{"formula": "subsurface interstitial O under the Al/Rh-terminated RhAl(110) surface", "case": "1.3 O atoms/nm², most stable site up to 2.15 Å deep", "xc": "RPBE on rescaled rev-vdW-DF2 geometries", "remark": "the same calculation in rev-vdW-DF2 missed its lab check on pure metals", "absorption energy (O referenced to gas-phase H2O − H2, negative = exothermic) [eV]": 3.06, "energy relative to adsorbed O [eV]": 3.33}
{"formula": "rutile GeO2", "sg": "P42/mnm", "case": "Fe on Ge's site, charge +1, spin 3/2, about D2h symmetry, nucleus: O with 1 Fe at 1.84 Å and 2 Ge at 1.90 to 1.97 Å, 1.84 Å from the atom with the most spin, mean of 4 alike", "xc": "PBEsol on HSE06 geometries", "remark": "not a gapped ground state in this method", "isotropic part of the ¹⁷O hyperfine tensor [MHz]": -2.47, "A_dip(¹⁷O) (A∥ = A_iso + 2A_dip) [MHz]": -6.43, "¹⁷O C_Q [MHz]": 6.46, "net unpaired spin inside the atomic Voronoi polyhedron [electrons]": 0.106}
{"formula": "amorphous As2Se3 network", "case": "one N2 molecule, most stable site in a single supercell, center 2.76 Å from the nearest unperturbed host atom, shortest guest–host distance d(N–Se) = 3.13 Å", "xc": "rev-vdW-DF2 on r²SCAN+rVV10 geometries", "remark": "not checked against measurements; a learned potential made the glass", "energy of solution from the gas phase (negative if energetically favourable) [eV]": 0.05}
{"formula": "Si2CN4", "sg": "Aea2", "case": "Ta on Si's site", "xc": "r2SCAN", "Q_Bader(Ta), q = +1 [e]": 2.67, "Q_Bader(Ta), q = 0 [e]": 2.31, "Q_Bader(Ta), q = -1 [e]": 2.59, "Q_Bader(Ta), q = -2 [e]": 2.27, "Q_Bader(Ta), q = -3 [e]": 1.96}
{"formula": "aqueous-phase scission of the aluminum–antimony bond in AlCl2(H2O)-SbH2 (a molecular model for AlSb) by HBr", "case": "3 additional explicit water molecules, 1 M preassociated etchant, direct pathway without adduct formation", "xc": "ωB97M-V/SMD//B3LYP-D4", "remark": "this method missed its lab check; includes the metal's uptake of water; the metal may hold too few waters", "electronic complexation energy (reactant complex minus separated reactants) [kJ mol⁻¹]": -46.0, "first transition-state electronic energy relative to separated reactants (H-transfer step) [kJ mol⁻¹]": 3.5, "electronic energy of the intermediate relative to the separated reactants (with the bond whole and no new group other than water on the metal) [kJ/mol]": -117.8, "electronic energy of the second transition state relative to the separated reactants (Al-Br forms and Al-Sb breaks) [kJ/mol]": -66.6, "relative electronic energy of the product complex (separated reactants set to zero) [kJ mol⁻¹]": -108.2}
{"formula": "Ti", "sg": "P6_3/mmc, #194", "case": "Ni diffusing by the vacancy mechanism, substitutional on the Ti site, paired with V_Ti", "xc": "r2SCAN", "magnetic moment of the nickel atom in the minimum-energy configuration [μ_B]": 0.06, "relaxation volume in the lowest-energy state [Å^3]": -14.2, "closest Ni-Ti contact in the lowest-energy structure [Å]": 2.67}
{"formula": "bixbyite Y2O3", "case": "vacancy-mediated Ca diffusion on the Y sublattice, path: the lowest for long-range travel, charge -4", "xc": "r2SCAN", "remark": "the pair may not be bound; a rival form or path lies close; not checked against measurements", "migration energy E_m at ΔV/V_0 = -1.5% (hydrostatic) [eV]": 2.597, "migration energy E_m at ΔV/V_0 = +1.5% (hydrostatic) [eV]": 2.636, "migration energy at -2% biaxial strain in the (001) plane for the most favorable orientation [eV]": 2.388, "migration energy at +2% biaxial strain in the (001) plane for the most favorable orientation [eV]": 2.471, "activation energy for migration in the most favorable orientation, uniaxially stressed along [110] to -1% strain [eV]": 2.570, "activation energy for migration in the most favorable orientation, uniaxially stressed along [110] to +1% strain [eV]": 2.605}
{"formula": "gaseous InCl2(OMe)", "case": "name: dichloro(methoxo)indium", "xc": "binary-encounter-Bethe (BEB) theory on G0W0 levels//ωB97X-D3(BJ)", "remark": "not checked against measurements", "electron impact energy at maximum σ_ion [eV]": 77}
{"formula": "hydroxylated α-cristobalite SiO2(101) (single silanols, 4.9 OH/nm²)", "case": "band of the antisymmetric deformation of CH3 bonded to Hf (2 modes per cell) at the reacting site after the step O-H* + Hf(MeCp)2Me(OMe) → O-Hf(MeCp)2Me* + MeOH, 1.6 nm² surface cell", "xc": "r²SCAN+rVV10", "remark": "such values missed their lab check in r2SCAN+rVV10; the product may have lower forms", "intensity-weighted band center in the harmonic approximation [cm-1]": 1444, "ν̃_harm with H replaced by ²H [cm-1]": 1048}
{"formula": "bare ZrN(100)", "case": "ordered monolayer of the carboxylic acid C19H38O2 (R-COOH → RCOO* + ½ H2, R = octadecyl), 4.77 molecules per nm², 1 per cell", "xc": "optB88-vdW on rev-vdW-DF2 geometries", "remark": "this kind of calculation missed its lab check; such changes were mostly too negative; noisy by about 0.05 eV", "work function shift ΔΦ on coating [eV]": 0.23}
{"formula": "IrO2(110) surface without adsorbates", "case": "recoil ejection of O from the surface, outermost surface O, 2-fold coordinated to Ir, kicked straight out along the normal, lateral cell area 1.20 nm², 0 K", "xc": "r2SCAN", "remark": "not checked against measurements; r2SCAN probably overstates the slab's magnetism", "ΔE for removal of neutral O to infinity (all atoms frozen) [eV]": 5.59}
{"formula": "cleavage of Si3H8* into SiH3SiH2SiH2* + H* on a CoSi2(111) slab terminated by Si and pre-covered by 1.3 diisopropylacetamidinate per nm²", "case": "1.49 nm² cell, iPr-amd: N,N'-diisopropylacetamidinate", "xc": "rev-vdW-DF2", "remark": "this method missed its lab check on clean surfaces' barriers; the clean surface's cell may differ in width; the clean surface's value is doubtful", "coverage-induced shift of the transition-state energy from its clean-surface value, both relative to the gas phase [eV]": 0.37}
{"formula": "single Au atom on hydroxylated α-Al2O3(0001) carrying 15.3 bridging OH nm⁻²", "xc": "transition-state theory on rev-vdW-DF2 with r²SCAN+rVV10's prefactor", "remark": "the same calculation in r2SCAN+rVV10 missed its lab check on barriers", "adatom hop rate per path along the second-easiest diffusion direction at 25 °C [s⁻¹]": 4700, "adatom hop rate per path along the second-easiest diffusion direction at 100 °C [s⁻¹]": 270000, "adatom hop rate per path along the second-easiest diffusion direction at 250 °C [s⁻¹]": 2.6e+07, "adatom hop rate per path along the second-easiest diffusion direction at 400 °C [s⁻¹]": 3.3e+08}
{"formula": "solid Gd(C5HMe4)3 (C5HMe4 has SMILES Cc1c(C)c(C)[cH-]c1C)", "case": "molecular crystal, space group R-3, 2 formula units per primitive cell, hypothetical packing copied from the Y analogue", "xc": "r²SCAN-D4//rev-vdW-DF2", "remark": "the same calculation in rev-vdW-DF2 missed its lab check on differences between like compounds; melting and decomposition are ignored; this method overstates metal-organics' vapor pressures, on average over tenfold", "log₁₀(P_sat/Pa) at 25 °C": -5.4, "log₁₀(P_sat/Pa) at 200 °C": 3.0, "log₁₀(P_sat/Pa) at 250 °C": 4.3, "log₁₀(P_sat/Pa) at 300 °C": 5.4, "sublimation point at 1 Torr [K]": 447}
{"formula": "c-BN", "case": "V_N center, total spin moment of 0 μB in the +1 charge state and 1 μB in the 0 charge state", "xc": "r2SCAN", "remark": "the carrier changes its orbital on the way; such barriers missed their lab check, and real ones can be far lower", "Marcus barrier for electron capture in charge state +1 [eV]": 0.01}
{"formula": "A-type La2O3", "case": "N_O-Zr_La pair, charge 0, at a 4-fold site of O, C3v symmetry, local vibrational mode: the 2nd highest of 2, mostly of atoms other than the defect's N", "xc": "r2SCAN", "remark": "its lab check passed, but had no case like this; may lie within the host's longitudinal optical band", "wave number within the harmonic approximation [cm-1]": 564, "harmonic vibrational frequency with the defect's ¹⁴N replaced by ¹⁵N [cm-1]": 562}
{"formula": "a-GaZnO (Ga:Zn = 1:1)", "case": "Zn atom (bonded to 4 O at 1.91 to 1.98 Å), quenched structure 8, no defects", "xc": "LAK on r²SCAN geometries", "remark": "such values missed their lab check; a learned potential made the glass", "⁶⁷Zn quadrupole coupling constant (C_Q) [MHz]": 12.0}
{"formula": "lone In ad-atom on Rh(110)", "xc": "PBEsol", "remark": "the same calculation in r2SCAN+rVV10 missed its lab check on metal adatoms", "atomic adsorption energy with respect to the isolated atom (negative means binding) [eV]": -4.391}
{"formula": "zinc blende GaP", "sg": "F-43m, #216", "case": "Cr_Ga center, 1 × 10^20 defects per cm^3, each with charge -1 and 4 unpaired electrons, no phonon scattering by free carriers", "xc": "HSE06 (partly with r²SCAN force constants) + T-matrix and Boltzmann transport", "remark": "the same calculation in r2SCAN missed its lab check on dopants that give free carriers; the defect's scattering is probably a little low; leaves out scattering by the defect's spin or reorientation; rough, as its electronic state depends on the k-points", "κ_lat at room temperature with the defect modeled as a pure force-constant perturbation [W m⁻¹ K⁻¹]": 29.6}
{"formula": "(111) surface of iridium with 25% of its fcc hollows occupied by oxygen in a 2×2 superstructure", "case": "surface Ir atom (bonded to 9 Ir, and to O and C of the adsorbate; 1.2 Å below the adsorbate-free surface's top heavy atom) beside intact adsorbed Co(CO)3(NO), surface coverage 0.98 nm⁻²", "xc": "r²SCAN ΔSCF on r²SCAN+rVV10 geometries", "remark": "its lab check passed, but had no case like this; partly dissociated, with a bond stretched by over 18%; at best metastable, as a reacted form is lower", "Ir 4f7/2 core-level binding energy relative to E_F (calibrated against one experimental peak) [eV]": 60.39, "iridium 4f7/2 core-electron binding energy shift (ΔCEBE) from the same level in the substrate [eV]": -0.42, "initial-state contribution to the Ir 4f7/2 core-level shift relative to the substrate peak [eV]": -0.44, "Ir 4f7/2 final-state shift vs. the substrate line [eV]": 0.02}
{"formula": "amorphous Si3N4 functionalized with NH2 (4.3/nm²) and NH (4.3/nm²)", "case": "etch step (*N)3Si(NH2) + HF(g) + NH3(g) → (*N)2SiF(NH2) + *NH + NH3(g) (HF breaking the Si-N back bond, with NH3 as the proton's relay), Si site with initial Si-N bond lengths of 1.73, 1.73, 1.79 and 1.79 Å, cleavage of the 1.79 Å bond, 1.16 nm² surface cell", "xc": "r²SCAN+rVV10", "remark": "its edge-sharing tetrahedra may be unusually reactive; one patch of a glass that a learned potential made; one site of one small amorphous model; other bonds change too; the product has a lower form; the surface is metastable, as it has a lower form", "ZPE correction to the reaction energy (separated reactants → separated products) [eV]": 0.12}
{"formula": "AlAs (F-43m) with 6.25% of the As atoms replaced by C (1.4×10²¹ cm⁻³)", "case": "non-SOC calculation, ordered array of neutral impurities, host at its undoped r2SCAN lattice constants", "xc": "TASK on r²SCAN geometries", "remark": "the same calculation in HSE06 missed its lab check", "computed bandgap shift upon doping, measured between the host-like band edges [eV]": -0.097}
{"formula": "aqueous-phase conversion of [Sr(C2H7O7P2)(H2O)6]⁺ to [Sr(C2H6O7P2)(H2O)5] with release of H2O and H⁺", "case": "ligand, in any protonation state: 1-hydroxyethane-1,1-diphosphonate", "xc": "r²SCAN-D4/SMD//B3LYP-D4 with 12 explicit outer waters", "remark": "the same calculation in ωB97M-V/SMD missed its lab check; the method's mean absolute error on like measurements is 2.6 log units", "pKa value at 25 °C": 1.8}
{"formula": "bare MgO(100)", "case": "ordered monolayer of the sulfonic acid C6H6O3S (R-SO3H → RSO3* + H*, R = phenyl, H* on a surface anion), 3.79 molecules per nm², 2 per cell", "xc": "rev-vdW-DF2", "remark": "this kind of calculation missed its lab check; such tilts were far too large", "tail tilt ⟨θ⟩ from the surface normal [degrees]": 10}
{"formula": "etch reaction of Si(SiH3)2F-SiH3 with NH4⁺/F⁻ (silicon cluster model, Si-Si bond breaking, aqueous)", "case": "3 extra explicit H2O, [preassociated etchant] = 1 M, associative mechanism", "xc": "ωB97M-V/SMD//B3LYP-D4", "remark": "this method missed its lab check; the change with temperature is unreliable; B3LYP-D4 and ωB97M-V disagree, so the saddle may be misplaced", "Gibbs free energy barrier at 80 °C (largest rise from the reactants or any preceding minimum) [kJ mol⁻¹]": 85.1, "log₁₀(k_TST/s⁻¹) per bond (80 °C, [preassociated etchant] = 1 M)": 0.3}
{"formula": "wz-GaN:Sr,Si with 25% Sr and 25% Si as percentages of all cation sites", "case": "zero stress, one Ga24Sr12Si12N48 SQS supercell, coherent switching path through the planar layered-hexagonal structure", "xc": "HSE06 on r²SCAN+rVV10 geometries", "remark": "not checked against measurements", "switching barrier E_b [meV per formula unit]": 361.0}
{"formula": "RhSi", "sg": "Pnma, #62", "case": "oxygen atoms inserted at random interstitial positions, c = 12.0/100 per lattice site", "xc": "PBEsol", "remark": "a cell changed shape, which a film might not allow", "density [g/cc]": 7.59, "volume change relative to the perfect crystal with the same number of lattice sites (uncertainty at least 0.5 percentage points) [%]": 9.2}
{"formula": "bare wurtzite ZnO(10-10)", "case": "ordered monolayer of the carboxylic acid C7H6O2 (R-COOH → RCOO* + H*, R = phenyl, H* on a surface anion)", "xc": "rev-vdW-DF2", "remark": "not checked against measurements; a small difference, which magnifies errors", "grafting energy per additional molecule between grafting densities of 2.39 and 2.98 nm⁻² (negative = favourable) [eV]": -2.8, "grafting energy per additional molecule between grafting densities of 2.98 and 3.98 nm⁻² (negative = favourable) [eV]": -1.6}
{"formula": "bare W(110) slab", "case": "C atom (bonded to H and 2 C, and to 3 W of the surface) of intact adsorbed (benzene)(1,3-cyclohexadiene)ruthenium, surface coverage 0.88 nm⁻²", "xc": "r²SCAN on r²SCAN+rVV10 geometries", "remark": "partly dissociated, with a bond stretched by over 18%", "ground-state q_Bader(C) [e]": -0.39, "q_Bader(C) with the core hole (hole charge included) [e]": -1.18, "screening electrons gained by the adsorbate with the core hole (Bader count, which overstates charge transfer)": 0.84}
{"formula": "zircon-type HfSiO4", "case": "Si_Hf-Si_Hf pair, charge +2, spin 1, about C1 symmetry, nucleus: Si with 4 O at 1.60 to 1.71 Å, part of the defect, 7.06 Å from the atom with the most spin", "xc": "HSE06", "remark": "the isotropic part lacks core polarization", "²⁹Si Fermi contact term [MHz]": 0.00, "anisotropic ²⁹Si hyperfine constant b (A∥ = a + 2b) [MHz]": -0.05}
{"formula": "amorphous HfO2 film on a monolayer of MoS2", "case": "Cl on S's site with added H (charge +1; spin moment 1 μB; 0.6 Å into the monolayer MoS2 from the interface; nearest its centre are Cl at 1.4 Å, H at 1.4 Å and O at 1.9 Å) in a stack", "xc": "PBEsol on HSE06+D3(BJ) geometries", "remark": "atoms' shifts narrowly missed their lab check; one small model of the interface", "initial-state contribution to the defect-induced S 2p binding-energy shift of an atom 3.2 Å from the defect's center [eV]": 0.15, "initial-state contribution to the defect-induced S 2p binding-energy shift of an atom 3.9 Å from the defect's center [eV]": 0.11, "initial-state contribution to the defect-induced Hf 4f binding-energy shift of an atom 4.0 Å from the defect's center [eV]": 0.44, "initial-state contribution to the defect-induced O 1s binding-energy shift of an atom 4.1 Å from the defect's center [eV]": 0.19, "initial-state contribution to the defect-induced Mo 3d binding-energy shift of an atom 4.1 Å from the defect's center [eV]": -0.23, "initial-state contribution to the defect-induced S 2p binding-energy shift of an atom 4.2 Å from the defect's center [eV]": 0.10}
{"formula": "the gas-phase protolysis SiHClI2 + HI → SiHI3 + HCl", "xc": "transition-state theory with Eckart tunneling on PW6B95-D3(BJ)//ωB97X-D3(BJ)", "remark": "the same calculation in ωB97M-V missed its lab check on rates", "log10 k at 100 °C (high-pressure limit, k in cm³ molecule⁻¹ s⁻¹)": -35.6, "log10 k at 200 °C (high-pressure limit, k in cm³ molecule⁻¹ s⁻¹)": -30.9, "log10 k at 300 °C (high-pressure limit, k in cm³ molecule⁻¹ s⁻¹)": -27.8, "log10 k at 400 °C (high-pressure limit, k in cm³ molecule⁻¹ s⁻¹)": -25.6}